Simulation summary

According to RPBE//r²SCAN+rVV10, the reaction BCl* → B* + Cl* (decomposition of an adsorbed fragment; the group's Cl moves to a surface Ge atom that is bonded to its site) bridging neighbouring atoms of two dimers in one row (Si and Si) on otherwise clean Si0.5Ge0.5(001)-2×1, strained to the lattice of Si (−2.0%) (2.36 nm² cell) (remark: not checked against measurements; a state with two lone dangling bonds may have a lower, spin-polarized form; one random arrangement of the alloy; the reference surface relaxed to a lower form) has a reaction energy of 0.37 eV.
At the rev-vdW-DF2 level, the reaction CCC* → C2* + C* on Al/Ru-terminated RuAl(110) (remark: not checked against measurements) shows a reaction energy (each species adsorbed separately) of -0.30 eV.
At the r²SCAN on HSE06 geometries level, Ba on Hf's site next to C on O's site in monoclinic HfO2 (P21/c) (charge +1, spin 1/2, on the O site with 3 Hf at a mean 2.08 Å, about C1 symmetry, nucleus: O with 4 Hf at 2.09 to 2.25 Å, 2.62 Å from the atom with the most spin) (remark: this charge is never the stable one; in a test radical the isotropic part was over 25% off the all-electron value) shows an isotropic ¹⁷O hyperfine coupling a of -13.9 MHz and an axial ¹⁷O hyperfine coupling b (A∥ = a + 2b) of -3.26 MHz.
According to r²SCAN ΔSCF on HSE06 geometries, an O atom (bonded to 1 H at 1.01 Å, 2 In at 2.13 to 2.30 Å and 1 Hf at 2.49 Å; bonded to the added H; 1.1 Å into the amorphous InGaZnO4 from the interface) at Hf on Ga's site with added H (charge +2; 2.3 Å into the amorphous InGaZnO4 from the interface) in a stack of amorphous HfO2 on amorphous InGaZnO4 (remark: atoms' shifts narrowly missed their lab check; one small model of the interface; includes a wider rearrangement of the stack) has a core-level O 1s binding-energy shift (relative to the same atom without the defect) of 1.73 eV.
According to r2SCAN, a Zn atom (bonded to 4 O; to 6 O without the defect; 2.60 Å from the defect) at an O vacancy (charge 0; the missing O was bonded to 3 Ga and 1 Zn; nearest metals Ga at 1.4 Å, Ga at 1.8 Å, Zn at 2.6 Å, Ga at 2.8 Å and Ga at 3.5 Å) in gallium zinc oxide (amorphous, 5 Ga per 1 Zn) (remark: such values missed their lab check; a learned potential made the glass; includes a lasting rearrangement of the glass) has a quadrupole coupling C_Q of ⁶⁷Zn of 13.8 MHz and a field-gradient asymmetry η of 0.25.
At the PBEsol on HSE06 geometries level, an Os_{Si} center in β-Si3N4 (charge +2, spin 1, about Cs symmetry, nucleus: Si with 4 N at 1.71 to 1.76 Å, 3.02 Å from the atom with the most spin, mean of 2 alike) (remark: the ground state is unsure; the isotropic part lacks core polarization) shows an isotropic ²⁹Si hyperfine coupling a of -5.48 MHz and an axial ²⁹Si hyperfine coupling b (A∥ = a + 2b) of -1.20 MHz.
According to PBEsol on HSE06 geometries, a B_{Al}-Sc_{Al} pair in wurtzite AlN (charge +1, spin 1/2, about Cs symmetry, nucleus: Al with 4 N at 1.88 to 1.90 Å, 4.61 Å from the atom with the most spin, mean of 2 alike) has a quadrupole coupling eQVzz/h of ²⁷Al of -1.58 MHz and a net spin on the atom (in its Voronoi cell) of 0.005 electrons.
At the harmonic transition-state theory on r²SCAN+rVV10//rev-vdW-DF2 level, the reaction Ir(cod)(Cp)* → Ir(Cp)* + cod* on Ir(111) precovered with 5.6 CO per nm² (1.61 nm² cell, cod: 1,5-cyclooctadiene) (remark: the same calculation in rev-vdW-DF2 missed its lab check on clean surfaces' barriers; the barrier may be too high, as the path starts above the reactants' lowest state; DFT didn't follow the whole path; may be too fast, as any rise to the separated fragments isn't counted) shows a log10 of the forward rate constant in s⁻¹ (200 °C) of -6.1, a log10 of the forward rate constant in s⁻¹ (300 °C) of -2.8, a log10 of the forward rate constant in s⁻¹ (400 °C) of -0.4 and a log10 of the reaction probability per collision from the gas (300 °C, if the layer doesn't block it) of -8.4.
According to optB86b-vdW on r²SCAN geometries, a Zn_{i} center in orthorhombic Ni2Si (Pnma) (remark: not checked against measurements; it pushes an atom of Si off its site) has a solution energy (against bulk Zn) of 3.63 eV.
At the r²SCAN with semicore states level, an O atom (bonded to 3 In and 1 Ga at 1.91 to 2.23 Å) in amorphous In-Ga-Zn oxide (In:Ga:Zn = 3:2:1) (defect-free, quenched sample 4) (remark: such values missed their lab check; a learned potential made the glass; the sign means little, as η is near 1) shows a quadrupole coupling C_Q of ¹⁷O of 1.92 MHz.
According to HSE06 on r²SCAN+rVV10 geometries, In-Gd co-doped wurtzite AlN with 4.17% In and 4.17% Gd on the cation sites (zero external stress, single Al44In2Gd2N48 SQS cell, lowest-lying free (unconstrained) switching path found, 48-f.u. cell) (remark: 4f levels left out) has a theoretical band gap (at the transition state) of 4.4 eV.
At the r2SCAN level, the recoil ejection of WF from the surface of surface obtained by adding 3.5 F atoms per nm² to bare W(110) (kick along the outward normal to the group WF as a whole with ligands that it shared with its neighbours, which has 10 W-W and 1 F-W bonds to the surface and whose W lies 1.57 Å below the highest atom, 0.85 nm² cell at 0 K) shows a mean length of its W-W bonds to the surface (before the kick) of 2.90 Å, a length of its F-W bond to the surface (before the kick) of 2.10 Å, a W-F bond length within the group (before the kick) of 2.14 Å, a total Bader charge of the group (before the kick) of -0.46 e, a Bader charge of the kicked W (before the kick) of 0.22 e and a mean Bader charge of the W bonded to it (before the kick) of 0.09 e.